First-principles data

formula & symmetry & functional & result \\
\hline
monoclinic Cs$_{2}$SiSeS$_{2}$ & C2/m, No. 12 & r2SCAN+rVV10 & occupied S 3p band centre relative to the VBM -2.08 eV \\
rhombohedral TlAg$_{2}$RhBr$_{6}$ & R-3, No. 148 & r2SCAN+rVV10 & occupied Rh 4d band centre relative to the VBM -2.32 eV; bromine 4p occupation number per atom 5.3; occupied Br 4p band centre relative to the VBM -2.65 eV \\
orthorhombic Ba$_{3}$AlAs$_{3}$ & Pnma, No. 62 & r2SCAN+rVV10 & occupied As 4p band centre relative to the VBM -1.30 eV \\
orthorhombic LaScTe$_{3}$ & Pnma, No. 62 & r2SCAN+rVV10 & occupied Te 5s band centre relative to the VBM -10.81 eV; tellurium 5p occupation number per atom 4.6; occupied Te 5p band centre relative to the VBM -2.42 eV \\
monoclinic LiHgGaCl$_{4}$ & C2/m, No. 12 & r2SCAN+rVV10 & occupied Cl 3p band centre relative to the VBM -3.37 eV \\
monoclinic Ag$_{3}$InCl$_{6}$ & P2$_{1}$/c, No. 14 & r2SCAN & occupied Cl 3p band centre relative to the VBM -2.76 eV \\
Na2InCrS4 & P2/m & r2SCAN & occupied S 3p band centre relative to the VBM -2.15 eV \\
monoclinic Tl$_{4}$Br$_{3}$Cl & P2/c, No. 13 & r2SCAN+rVV10 & occupied Cl 3p band centre relative to the VBM -2.42 eV \\
tetragonal SrAc$_{2}$H$_{4}$S$_{2}$ & I4/mmm, No. 139 & r2SCAN & occupied S 3p band centre relative to the VBM -1.94 eV \\
monoclinic Cs$_{2}$NaTl$_{3}$I$_{6}$ & C2/m, No. 12 & r2SCAN+rVV10 & occupied I 5p band centre relative to the VBM -1.08 eV \\
CsBePaS4 & P21/m & r2SCAN+rVV10 & occupied S 3p band centre relative to the VBM -2.25 eV \\
rhombohedral Tl$_{2}$ZnSnBr$_{6}$ & R-3, No. 148 & r2SCAN+rVV10 & occupied Sn 5s band centre relative to the VBM -5.10 eV; tin 5p occupation number per atom 1.4; bromine 4p occupation number per atom 5.4; occupied Br 4p band centre relative to the VBM -2.38 eV \\